Calculated properties

Within transition-state theory on optB88-vdW//r²SCAN+rVV10, the reaction O-H* + Ru(EtCp)2 → O-Ru(EtCp)* + EtCpH (Ru(EtCp)2 = bis(ethylcyclopentadienyl)ruthenium) at a full inhibitor layer of 3-hexyne (bound by hexyne + H* → C6H11*; 2.7 per nm²), less one molecule per cell, on amorphous TiO2 with 4.1 OH per nm² (1.46 nm² cell, gas at 10 Pa) (remark: not checked against measurements; an unconfirmed saddle; one patch of a glass that a learned potential made; the separated products may be too high; with estimated vibrations) is found to have a lg(r_net / s⁻¹) per site, competing pathways excluded, T = 150 °C of -11.7, a lg(r_net / s⁻¹) per site, competing pathways excluded, T = 250 °C of -8.8 and a lg(r_net / s⁻¹) per site, competing pathways excluded, T = 350 °C of -7.7.
The reaction Hf(NEtMe)4 → Hf(NEtMe)3* + NEtMe* (Hf(NEtMe)4 = tetrakis(ethylmethylamido)hafnium) at a full inhibitor layer of butanethiol (bound by BuSH → C4H9S* + ½ H2; 6.1 per nm²), less one molecule per cell, on bare copper(111) (in-plane cell area 1.48 nm², pressure of the gas 10 Pa) was studied in transition-state theory on r²SCAN+rVV10 (remark: not checked against measurements; a surface atom is drawn up, over an unknown barrier; from a constrained structure, not a true saddle; the final products' energy is unknown; with estimated vibrations), where its lg(r_net / s⁻¹) per site, competing pathways excluded, T = 150 °C equals -44.7, its lg(r_net / s⁻¹) per site, competing pathways excluded, T = 250 °C equals -37.3 and its lg(r_net / s⁻¹) per site, competing pathways excluded, T = 350 °C equals -32.2.
The reaction [C5H13O2Si]* + Mo(cht)(CO)3 → [C5H13O2Si]Mo(cht)(CO)2* + CO (Mo(cht)(CO)3 = tricarbonyl(cycloheptatriene)molybdenum) at a full inhibitor layer of trimethoxy(propyl)silane (bound by Si(nPr)(OMe)3 + H* → SiC5H13O2* + CH4O; 2.8 per nm²), less one molecule per cell, on amorphous SiO2 with 4.1 OH per 100 Å² of surface (in-plane cell area 1.45 nm², pressure of the gas 10 Pa) was studied in transition-state theory on rev-vdW-DF2//r²SCAN+rVV10 (remark: not checked against measurements; from a constrained structure, not a true saddle; one patch of a glass that a learned potential made; the constraint may raise the top; the slab has a lower form; with estimated vibrations), where its lg(r_net / s⁻¹) per site, competing pathways excluded, T = 150 °C equals -17.3, its lg(r_net / s⁻¹) per site, competing pathways excluded, T = 250 °C equals -14.3 and its lg(r_net / s⁻¹) per site, competing pathways excluded, T = 350 °C equals -12.2.
The reaction GeCl4 → GeCl3* + Cl* on Si(100)-(2×1):H with one H per dimer atom (in-plane cell area 1.18 nm², pressure of the gas 10 Pa) was studied in transition-state theory on r²SCAN+rVV10 (remark: this method missed its lab check on sticking probabilities; with estimated vibrations), where its lg(r_net / s⁻¹) per site, competing pathways excluded, T = 150 °C equals -24.4, its lg(r_net / s⁻¹) per site, competing pathways excluded, T = 250 °C equals -19.6, its lg(r_net / s⁻¹) per site, competing pathways excluded, T = 350 °C equals -16.4 and its lg(r_net / s⁻¹) per site, competing pathways excluded, T = 450 °C equals -14.0.
Within transition-state theory on optB88-vdW//r²SCAN+rVV10, the reaction NH2* + ethanedithiol → C2H5S2* + NH3 (ethanedithiol = 1,2-ethanedithiol) on a-Si3N4 with 4.3 NH2/nm² and 4.3 NH/nm² (in-plane cell area 1.16 nm², pressure of the gas 10 Pa) (remark: r2SCAN+rVV10 missed its lab check on sticking probabilities; a higher saddle may lie on the way; its edge-sharing tetrahedra may be unusually reactive; one patch of a glass that a learned potential made; the saddle covers only part of the step; the slab has a lower form) is found to have a lg(r_net / s⁻¹) per site, competing pathways excluded, T = 150 °C of -3.2, a lg(r_net / s⁻¹) per site, competing pathways excluded, T = 250 °C of -2.9, a lg(r_net / s⁻¹) per site, competing pathways excluded, T = 350 °C of -2.6 and a lg(r_net / s⁻¹) per site, competing pathways excluded, T = 450 °C of -2.4.
The reaction RuO4 → RuO3* + O* at a full inhibitor layer of trimethoxy(propyl)silane (bound by Si(nPr)(OMe)3 → SiC6H15O3* + ½ H2; 1.9 per nm²) on bare Ru(0001) (1.57 nm² cell, gas at 10 Pa) was studied in transition-state theory on r²SCAN+rVV10 (remark: not checked against measurements; a structure isn't fully relaxed; from a constrained structure, not a true saddle; with estimated vibrations), where its lg(r_net / s⁻¹) per site, competing pathways excluded, T = 150 °C equals 4.3, its lg(r_net / s⁻¹) per site, competing pathways excluded, T = 250 °C equals 4.3 and its lg(r_net / s⁻¹) per site, competing pathways excluded, T = 350 °C equals 4.2.
Within transition-state theory on optB88-vdW//r²SCAN+rVV10, the reaction MoO2Cl* + H2 → (MoO2Cl·H2)* (with its H-H bond parted) on hydroxylated monoclinic ZrO2(-111), with 4.5 bridging OH per nm², carrying the product of O-H* + MoO2Cl2 → O-MoO2Cl* + HCl (1.33 nm² cell, gas at 10 Pa) (remark: not checked against measurements; a structure isn't fully relaxed; the precursor's own reaction is doubtful; the product can fall back, so it assumes a further step that takes 1 s; with estimated vibrations) is found to have a lg(r_net / s⁻¹) per site, competing pathways excluded, T = 150 °C of -19.5, a lg(r_net / s⁻¹) per site, competing pathways excluded, T = 250 °C of -16.2, a lg(r_net / s⁻¹) per site, competing pathways excluded, T = 350 °C of -15.4 and a lg(r_net / s⁻¹) per site, competing pathways excluded, T = 450 °C of -14.9.
The reaction HfCp2Cl2 → C10H9Cl2Hf* + H* (by C-H scission; HfCp2Cl2 = dichlorobis(cyclopentadienyl)hafnium) on bare Mo(110) (1.12 nm² cell, gas at 10 Pa) was studied in transition-state theory on optB88-vdW//r²SCAN+rVV10 (remark: r2SCAN+rVV10 missed its lab check on sticking probabilities; from a constrained structure, not a true saddle; with estimated vibrations), where its lg(r_net / s⁻¹) per site, competing pathways excluded, T = 150 °C equals 4.1, its lg(r_net / s⁻¹) per site, competing pathways excluded, T = 250 °C equals 4.1, its lg(r_net / s⁻¹) per site, competing pathways excluded, T = 350 °C equals 4.0 and its lg(r_net / s⁻¹) per site, competing pathways excluded, T = 450 °C equals 4.0.
The reaction O-H* + Hf(NMe2)4 → O-Hf(NMe2)3* + HNMe2 (Hf(NMe2)4 = tetrakis(dimethylamido)hafnium) at a full inhibitor layer of butylphosphonic acid (bound by BuPO3H2 + OH* → PC4H10O3* + H2O; 4.7 per nm²), less one molecule per cell, on amorphous Ta2O5 with 4.7 OH per nm² (1.27 nm² cell, gas at 10 Pa) was studied in transition-state theory on r²SCAN+rVV10 (remark: not checked against measurements; a lower path may exist; from a constrained structure, not a true saddle; one patch of a glass that a learned potential made; the final products' energy is unknown; the reference layer relaxed to a lower form; the slab has a lower form; with estimated vibrations), where its lg(r_net / s⁻¹) per site, competing pathways excluded, T = 150 °C equals -50.4, its lg(r_net / s⁻¹) per site, competing pathways excluded, T = 250 °C equals -41.6 and its lg(r_net / s⁻¹) per site, competing pathways excluded, T = 350 °C equals -35.7.
The reaction O-[C3H9Si]* + HfCp2Me2 → O-Hf(C5H5)2Me* + [C3H9Si]Me (HfCp2Me2 = bis(cyclopentadienyl)dimethylhafnium) at a full inhibitor layer of (dimethylamino)trimethylsilane (bound by SiMe3(NMe2) + H* → SiC3H9* + C2H7N; 2.5 per nm²), less one molecule per cell, on amorphous HfO2 with 6.7 OH per nm² (1.19 nm² cell, gas at 10 Pa) was studied in transition-state theory on ωB97M-V//r²SCAN+rVV10 (remark: not checked against measurements; a higher saddle may lie on the way; an unconfirmed saddle; one patch of a glass that a learned potential made; with estimated vibrations), where its lg(r_net / s⁻¹) per site, competing pathways excluded, T = 150 °C equals -28.4, its lg(r_net / s⁻¹) per site, competing pathways excluded, T = 250 °C equals -23.3 and its lg(r_net / s⁻¹) per site, competing pathways excluded, T = 350 °C equals -20.0.
Within transition-state theory on r²SCAN+rVV10, the reaction [C4H9O3P]H* + Mo(NtBu)2(NMe2)2 → [C4H9O3P]Mo(NtBu)2(NMe2)* + HNMe2 (Mo(NtBu)2(NMe2)2 = bis(tert-butylimido)bis(dimethylamido)molybdenum) at a full inhibitor layer of butylphosphonic acid (bound by BuPO3H2 + OH* → PC4H10O3* + H2O; 5.4 per nm²) on amorphous Al2O3 with 7.2 OH per nm² (1.11 nm² cell, gas at 10 Pa) (remark: not checked against measurements; a chelated product may be lower; crowded by its periodic images; one patch of a glass that a learned potential made; the reference layer relaxed to a lower form; the slab has a lower form; with estimated vibrations) is found to have a lg(r_net / s⁻¹) per site, competing pathways excluded, T = 150 °C of -8.2, a lg(r_net / s⁻¹) per site, competing pathways excluded, T = 250 °C of -7.3 and a lg(r_net / s⁻¹) per site, competing pathways excluded, T = 350 °C of -6.6.
Within transition-state theory on optB88-vdW//r²SCAN+rVV10, the reaction Mo(CO)6 → Mo(CO)5* + CO* at a full inhibitor layer of butyltrihydroxysilane (bound by Si(nBu)(OH)3 → SiC4H11O3* + ½ H2; 5.4 per nm²), less one molecule per cell, on bare tungsten(110) (in-plane cell area 1.48 nm², pressure of the gas 10 Pa) (remark: not checked against measurements; from a constrained structure, not a true saddle; other bonds change too; the inhibitors move aside, over an unknown barrier; the product can fall back, so it assumes a further step that takes 1 s; the reference layer relaxed to a lower form; with estimated vibrations) is found to have a lg(r_net / s⁻¹) per site, competing pathways excluded, T = 150 °C of -28.4, a lg(r_net / s⁻¹) per site, competing pathways excluded, T = 250 °C of -26.0 and a lg(r_net / s⁻¹) per site, competing pathways excluded, T = 350 °C of -24.3.
Within transition-state theory on optB88-vdW//r²SCAN+rVV10, the reaction GeH4 → GeH3* + H* on Si0.5Ge0.5(100)-(2×1), with one Cl on each dimer atom (1.22 nm² cell, gas at 10 Pa) (remark: r2SCAN+rVV10 missed its lab check on sticking probabilities; one random arrangement of the alloy; the product can fall back, so it assumes a further step that takes 1 s; with estimated vibrations) is found to have a lg(r_net / s⁻¹) per site, competing pathways excluded, T = 150 °C of -16.3, a lg(r_net / s⁻¹) per site, competing pathways excluded, T = 250 °C of -15.1, a lg(r_net / s⁻¹) per site, competing pathways excluded, T = 350 °C of -14.6 and a lg(r_net / s⁻¹) per site, competing pathways excluded, T = 450 °C of -14.3.
Within transition-state theory on r²SCAN+rVV10, the reaction O-H* + RuCp2 → O-Ru(C5H5)* + CpH (RuCp2 = bis(cyclopentadienyl)ruthenium) on TiN(111) covered by a complete O layer continuing the N sublattice, with H on one third of the O atoms (in-plane cell area 0.93 nm², pressure of the gas 10 Pa) (remark: this method missed its lab check on sticking probabilities; the path was followed in a higher electronic state) is found to have a lg(r_net / s⁻¹) per site, competing pathways excluded, T = 150 °C of -17.5, a lg(r_net / s⁻¹) per site, competing pathways excluded, T = 250 °C of -14.1, a lg(r_net / s⁻¹) per site, competing pathways excluded, T = 350 °C of -11.7 and a lg(r_net / s⁻¹) per site, competing pathways excluded, T = 450 °C of -10.0.
The reaction MoO2Cl2 → MoO2Cl* + Cl* at a full inhibitor layer of bis(dimethylamino)dimethylsilane (bound by SiMe2(NMe2)2 → SiC6H17N2* + ½ H2; 1.2 per nm²), less one molecule per cell, on bare platinum(111) (in-plane cell area 1.67 nm², pressure of the gas 10 Pa) was studied in transition-state theory on r²SCAN+rVV10 (remark: not checked against measurements; the product can fall back, so it assumes a further step that takes 1 s; with estimated vibrations), where its lg(r_net / s⁻¹) per site, competing pathways excluded, T = 250 °C equals 4.1, its lg(r_net / s⁻¹) per site, competing pathways excluded, T = 400 °C equals 2.1 and its lg(r_net / s⁻¹) per site, competing pathways excluded, T = 550 °C equals -0.6.
Within transition-state theory on optB88-vdW//r²SCAN+rVV10, the reaction Hf(OtBu)4 → Hf(OtBu)3* + OtBu* (Hf(OtBu)4 = tetrakis(tert-butoxo)hafnium) on bare C54-TiSi2(001) (1.57 nm² cell, gas at 10 Pa) (remark: r2SCAN+rVV10 missed its lab check on sticking probabilities; the product can fall back, so it assumes a further step that takes 1 s; the saddle may be that of another motion; the slab has a lower form) is found to have a lg(r_net / s⁻¹) per site, competing pathways excluded, T = 150 °C of 1.3, a lg(r_net / s⁻¹) per site, competing pathways excluded, T = 250 °C of 1.5, a lg(r_net / s⁻¹) per site, competing pathways excluded, T = 350 °C of 1.6 and a lg(r_net / s⁻¹) per site, competing pathways excluded, T = 450 °C of 1.6.
Within transition-state theory on optB88-vdW//r²SCAN+rVV10, the reaction O-H* + Si2H6 → O-SiH3* + SiH4 on amorphous Si2N2O (1.7 NH2/nm², 3.4 OH/nm², 3.4 NH/nm²) (in-plane cell area 1.18 nm², pressure of the gas 10 Pa) (remark: r2SCAN+rVV10 missed its lab check on sticking probabilities; its edge-sharing tetrahedra may be unusually reactive; one patch of a glass that a learned potential made; the slab has a lower form; with estimated vibrations) is found to have a lg(r_net / s⁻¹) per site, competing pathways excluded, T = 150 °C of -13.2, a lg(r_net / s⁻¹) per site, competing pathways excluded, T = 250 °C of -10.7, a lg(r_net / s⁻¹) per site, competing pathways excluded, T = 350 °C of -8.9 and a lg(r_net / s⁻¹) per site, competing pathways excluded, T = 450 °C of -7.6.